Simulation summary

crystal & space group & case & method & remark & result \\
\hline
transition state 1 in the aqueous-phase Zr–O scission of the ZrO$_{2}$ model cluster Zr(OH)$_{3}$-OZr(OH)$_{3}$ by H$_{3}$PO$_{4}$ & - & 1 further explicit water, etchant at 1 mol/L, a path on which the metal first binds the new group; at this point: Zr-O forms & B3LYP-D4/C-PCM & - & Zr-O distance (bond to the leaving group) 1.970 Å; magnitude of the imaginary frequency 91 cm-1; Zr-O distance (forming bond) 3.213 Å; angle between the forming bond and the bond to the leaving group 83 degrees \\
amorphous InGaZnO_x (In/Ga/Zn molar ratio 1/1/2) & - & O atom (bonded to 1 Ga and 2 Zn; 1.80 Å from the defect) at interstitial H (charge -1; as a hydroxyl; nearest metals Zn at 2.5 Å, Zn at 2.6 Å, Ga at 2.7 Å, In at 2.9 Å and Zn at 3.0 Å) & r²SCAN & such values missed their lab check; a learned potential made the glass; metals trap two of the electrons, and in HSE06 such forms are almost never as stable as charge +1; includes a lasting rearrangement of the glass & quadrupole coupling C_Q of ¹⁷O -3.91 MHz; field-gradient asymmetry η 0.63 \\
CH3 adsorbed on Mo(321) precovered with 6.3 I per nm² & - & 1.11 nm² cell & rev-vdW-DF2 & this method missed its lab check on clean surfaces & adsorption energy (negative if bound) -2.13 eV; change in adsorption energy from the clean surface (positive if weaker) 0.68 eV \\
(101)-oriented alpha-cristobalite SiO$_{2}$ with 4.9 Q3 Si-OH surface sites per nm² & - & band of the antisymmetric N-C stretch of CH3 bonded to N (mixed with the rock of CH3 bonded to N; the lower in wavenumber of 2 such; one mode per cell) at the reacting site after the step O-Mo(NMe2)3* → O-MoH(NMe2)2* + MeN=CH2 (earlier: Mo(NMe2)4 binds at O-H and loses NMe2 as HNMe2), 1.6 nm² supercell & GGA-PBEsol & not checked against measurements; the product may have lower forms & infrared intensity (per cell, field normal to the surface) 0.0 km/mol \\
unpassivated clean AlAs(110) surface & - & reaction Te (adatom) + As (top layer) → Te (top layer) + As (adatom) (an adatom's exchange into the top layer), surface cell area 1.36 nm² & RPBE//r2SCAN+rVV10 & not checked against measurements & activation barrier 0.80 eV; reverse barrier 0.65 eV \\
HfZrO4 & Pc & N on O's site next to Sr on Hf's site, polar orthorhombic phase, Hf and Zr in alternate (001) planes, charge +2, at a 3-fold site of O, C1 symmetry, atom: the defect's N, with 2 O, 1 Zr, 1 Sr and 1 Hf as neighbours & r²SCAN & - & on-site force constant (stiffest axis, with all other atoms held) 43.9 eV/Å²; on-site force constant (middle axis, with all other atoms held) 33.4 eV/Å²; on-site force constant (softest axis, with all other atoms held) 6.61 eV/Å² \\
SiCl4 adsorbed on Si-terminated MnP-type RhSi(011) (axes b < a < c) precovered with 12.6 Si per nm² & - & 1.58 nm² cell & rev-vdW-DF2 & this method missed its lab check on clean surfaces; the search may have missed a lower arrangement of the layer & adsorption energy (negative if bound) -0.45 eV; change in adsorption energy from the clean surface (positive if weaker) -0.01 eV \\
hydroxylated (010) surface of β-Ga$_{2}$O$_{3}$, with terminal and bridging OH at 5.8 and 5.8 nm⁻² respectively & - & etch step HF(g) → F (on 1 Ga) + H (on 1 O) (HF splitting its H-F bond, starting over Ga and O), 1.37 nm² supercell & r2SCAN+rVV10 & so low a frequency is only rough & lower bound on the transition state's imaginary frequency 151 cm-1 \\
cubic Y2O3 & Ia-3 & Ca on Y's site next to Zr on Y's site, charge 0, on the Y site with 6 O at 2.28 Å and the Y site with 6 O at 2.25 to 2.33 Å, atom: O with 1 Zr at 2.06 Å, 2 Y at 2.28 to 2.37 Å and 1 Ca at 2.46 Å, 2.1 Å from the defect & r2SCAN ΔSCF & such values missed their lab check & core-level O 1s binding-energy shift (relative to the perfect crystal) 0.16 eV; initial-state part of the O 1s shift (relative to the perfect crystal) 0.23 eV; final-state (screening) part of the O 1s shift (relative to the perfect crystal) -0.07 eV \\
gaseous YCl2(NEt2) & - & name: dichloro(diethylamido)yttrium & ωB97X-D3(BJ) & - & Hirshfeld charge on the Y atom 0.68 e; Hirshfeld charge on each Cl atom -0.34 e; Hirshfeld charge on the diethylamido ligand 0.00 e \\
formation of one Al adatom and one surface-bound acac ligand from Al(acac) adsorbed on Rh(100) & - & acac: acetylacetonate & rev-vdW-DF2 & this method puts whole depositions too far uphill & reaction energy (each species adsorbed separately) 0.55 eV \\
PtAl$_{2}$ & Fm$\bar{3}$m & fluorine in an interstitial position (F$_\text{i}$), p(F$_{2}$) = 1 bar, compound formation neglected & PBEsol on rescaled r2SCAN geometries & not checked against measurements; the lowest interstitial has a host atom off its site, which may take a high barrier to reach; in the undisturbed crystal it would dissolve less, bind to vacancies more strongly and perhaps move faster; beyond the dilute limit, so only a formal value & log10 of the solubility in F atoms per host atom (100 °C) 26.3; log10 of the solubility in F atoms per host atom (400 °C) 13.2; log10 of the solubility in F atoms per host atom (800 °C) 7.2 \\
rutile SnO2 & P42/mnm & vanadium (V, which isn't a vacancy) on Sn's site, net spin 1 μB at charge +2 and 0 μB at charge +1 & HSE & - & transition level above valence band (+2/+1) 0.17 eV; transition level below conduction band (+2/+1) 2.69 eV \\
monoclinic ZrO$_{2}$ & P2$_{1}$/c & complex formed by tantalum incorporated on the zirconium sublattice and yttrium incorporated on the zirconium sublattice (TaZr–YZr), charge -1, spin 1/2, about C1 symmetry, nucleus: O with 1 Zr at 2.01 Å, 1 Ta at 2.03 Å and 1 Y at 2.29 Å, 2.03 Å from the atom with the most spin & r2SCAN on HSE06 geometries & in a test radical the isotropic part was over 25% off the all-electron value & isotropic ¹⁷O hyperfine coupling a 1.99 MHz; axial ¹⁷O hyperfine coupling b (A∥ = a + 2b) -2.10 MHz \\
In/Y co-doped rocksalt AlN with 12.5% In and 12.5% Y on the cation sites & - & stress-free, Al$_{36}$In$_{6}$Y$_{6}$N$_{48}$ SQS supercell, one configuration & GGA-PBEsol & the same calculation in r2SCAN+rVV10 missed its lab check & energy relative to the wurtzite phase 317.0 meV per formula unit \\
AlN:Zn,Ge (8.33 and 8.33 cat%, respectively), layered hexagonal structure with the layers fixed flat & - & stress-free, Al$_{40}$Zn$_{4}$Ge$_{4}$N$_{48}$ SQS supercell, one configuration & GGA-PBEsol & not checked against measurements & energy relative to the wurtzite phase 235.2 meV per formula unit \\
bare Al(100) following sulfur adsorption, 9.4 × 10¹⁴ cm⁻² S added & - & reaction 1/2 S2(g) → S(surface), surface unit cell of 1.27 nm² & rev-vdW-DF2//r2SCAN+rVV10 & r2SCAN+rVV10 missed its lab check; a rebuilt layer, which a real surface needn't reach & mean reaction energy (from zero up to this coverage) -2.53 eV; mean reaction energy (from 6.3 per nm² up to this coverage) -2.34 eV \\
water-induced Si–C bond rupture in a low-κ organosilicate modeled as a SiF$_{3}$-CH$_{3}$ cluster in aqueous solution & - & microsolvated with 1 extra H2O, in neat H2O, associative (via adduct) & DLPNO-CCSD(T)/CBS//B3LYP-D4 plus ωB97M-V/SMD solvation & this method missed its lab check & Gibbs energy of the intermediate relative to the separated reactants (adduct, 25 °C) 37.7 kJ/mol; Gibbs energy of the second transition state relative to the separated reactants (Si-C breaks and 2 H transfers, 25 °C) 178.6 kJ/mol \\
decomposition of adsorbed CH$_{2}$OH to adsorbed CH$_{2}$ and adsorbed OH on the Ir(100) surface & - & - & harmonic transition-state theory on RPBE//rev-vdW-DF2 & - & log10 of the forward rate constant in s⁻¹ (200 °C) 5.4; log10 of the forward rate constant in s⁻¹ (300 °C) 6.7; log10 of the forward rate constant in s⁻¹ (400 °C) 7.7; log10 of the backward rate constant in s⁻¹ (300 °C, per site at unit coverages) 1.7 \\
the reaction Sc(MeCp)3* → Sc(cyclo[C(CH2)CHCHCHCH])(MeCp)2* + H* on Al/Sc-terminated Al3Sc(111) precovered with 10.3 Sc per nm² & - & 2.03 nm² cell & RPBE//rev-vdW-DF2 & the surface itself rearranges; only an estimate, as no saddle converged; a reactant or product has no intact minimum & energy of the transition state relative to the gas-phase reactant -0.22 eV \\
zincblende GaAs & - & complex formed by an arsenic vacancy and hydrogen in an interstitial position (V$_\text{As}$–H$_\text{i}$), net magnetization 1 μB (q = -1), 0 μB (q = -2) & HISS & one charge is never the lowest (negative U); the same atoms are lower as another defect; such values missed their lab check & relaxation energy (charge -2, from the geometry of charge -1) 0.84 eV \\
HfN & Fm-3m & Bi migration by the vacancy mechanism, on N's site, paired with a vacancy of N & PBEsol on r2SCAN geometries & not checked against measurements & solute-vacancy binding energy (positive if they attract) 0.39 eV \\
amorphous In-Ga-O with In:Ga = 1:2 & - & O atom (bonded to 1 In and 2 Ga; 3.94 Å from the defect) at an O vacancy holding two H (charge 0; as two H on metals; the missing O was bonded to 1 In and 2 Ga; nearest metals Ga at 2.0 Å, Ga at 2.2 Å, In at 2.3 Å, Ga at 2.8 Å and Ga at 3.5 Å) & r²SCAN & not checked against measurements; a learned potential made the glass; with the core hole its sign may differ & initial-state O 1s binding-energy shift (relative to its element's mean in the defect-free film) -0.07 eV; initial-state O 1s binding-energy shift (relative to the same atom without the defect) -0.04 eV \\
BN & F-43m & F migration by the vacancy mechanism, path: the lowest for long-range travel, on N's site, paired with a vacancy of N, charge +3 & r²SCAN & the pair may not be bound; a rival form or path lies close; not checked against measurements & migration barrier at a hydrostatic volume change of -1.5% 6.137 eV; migration barrier at a hydrostatic volume change of +1.5% 5.888 eV; migration barrier at -2% biaxial strain in the (001) plane in the most favourable orientation 5.866 eV; migration barrier at +2% biaxial strain in the (001) plane in the most favourable orientation 5.279 eV; migration barrier at -1% strain under uniaxial stress along [110] in the most favourable orientation 5.979 eV; migration barrier at +1% strain under uniaxial stress along [110] in the most favourable orientation 5.670 eV \\
the first intermediate in the aqueous cleavage of the Ge-O bond of Ge(OH)-OGeOH (a cluster model of GeO) by water & - & 3 further explicit waters, in pure water, associative path; at this point: adduct & B3LYP-D4/C-PCM & - & Ge-O distance (bond to the leaving group) 1.884 Å \\
substrate-free ZrO$_{2}$ film with a thickness of 6 cation layers, cut parallel to the (100) plane of the polar Pca21 crystal & - & polar axis along c, 1×2 cell, no passivation, 2 Zr replaced by Sm with 1 vacant O site(s) per 51 Å² cell, dopants in the middle layers & one-shot HSE06 on r2SCAN+rVV10 orbitals and geometries & not checked against measurements; the doped film is only metastable; includes a rearrangement of a face & solution energy (taking up bixbyite Sm2O3 and giving off monoclinic ZrO2) 0.702 eV per Sm \\
ZnTe & F-43m & Sb on Te's site, charge -1, no free-carrier scattering, 1e20 defects/cm³ & HSE06 (partly with r2SCAN force constants) + T-matrix and Boltzmann transport & the same calculation in r2SCAN missed its lab check on dopants that give free carriers; the defect's scattering is probably a little low; the change in the bonds probably reaches beyond the atoms calculated & lattice thermal conductivity at 300 K (with only the defect's force-constant change) 17.0 W/(m K) \\
[Ru(HO$_{2}$)$_{3}$(H$_{2}$O)$_{3}$]⁺(aq) & - & distorted octahedral, singlet, ligand bound by 3 O, protonated at O ×3; ligand, in any protonation state: peroxide & ωB97M-V/SMD//B3LYP-D4 with no outer waters & a structure keeps a stray imaginary mode & intrinsic atomic orbital charge on Ru 1.46 e; mean intrinsic atomic orbital charge per HO2 ligand -0.33 e; mean intrinsic atomic orbital charge per water ligand 0.18 e; intrinsic atomic orbital charge on the most positive H 0.445 e \\
amorphous InGaZnO_x (In/Ga/Zn molar ratio 1/3/6) & - & O atom (bonded to 1 In, 1 Ga and 2 Zn; to 1 Ga and 2 Zn without the defect; 3.28 Å from the defect) at an O vacancy with one H 2.5 Å away (charge -1; as H on metal; the missing O was bonded to 1 Ga and 2 Zn; the metals nearest to the vacant site are Zn at 1.3 Å, Ga at 1.7 Å, Ga at 2.8 Å, Zn at 2.9 Å and Zn at 3.4 Å) & HSE06 on r2SCAN geometries & such values missed their lab check; a learned potential made the glass; metals trap two of the electrons, and in HSE06 such forms are almost never as stable as charge +1 & quadrupole coupling C_Q of ¹⁷O 2.01 MHz \\
Ge$_{4}$Se$_{3}$S & P$\bar{1}$ & antimony incorporated on the sulfur sublattice (SbS), alloy with ordered site occupancies & r2SCAN+rVV10 with HSE06 band edges & a further charge may be stable; this method missed its lab check & highest stable charge 0.00 e; lowest stable charge -1 e \\
Al(111)/Al$_{0.67}$Sc$_{0.33}$N(0001)/Mo(110) capacitor, listed top to bottom, with wurtzite Al$_{0.67}$Sc$_{0.33}$N, short-circuited & - & 8 cation planes thick, ordered alloy with zigzag chains of the rarer cation, bcc Mo and fcc Al strained to fit the film, abrupt single-domain model, polarized away from the top interface & TASK on r2SCAN+rVV10 geometries & the same calculation in HSE06 missed its lab check; an electrode reconstructed & electron barrier (interface that the polarization points away from) 1.33 eV; electron barrier (interface that the polarization points toward) 1.81 eV; hole barrier (interface that the polarization points away from) 2.72 eV; hole barrier (interface that the polarization points toward) 2.23 eV \\
reaction Ni(PF$_{3}$)$_{4}$(g) + 2 SiH$_{3}$N(CH$_{3}$)$_{2}$(g) → NiSi$_{2}$(s) + 2 HN(CH$_{3}$)$_{2}$(g) + 4 PF$_{3}$(g) + 2 H$_{2}$(g) & - & - & optB88-vdW//rev-vdW-DF2 & this method missed its lab check, putting depositions too far uphill & electronic reaction energy 1.38 eV; reaction free energy with each gas at 1 bar (200 °C) -2.13 eV; reaction free energy with each gas at 1 bar (300 °C) -2.82 eV; reaction free energy with each gas at 1 bar (400 °C) -3.50 eV \\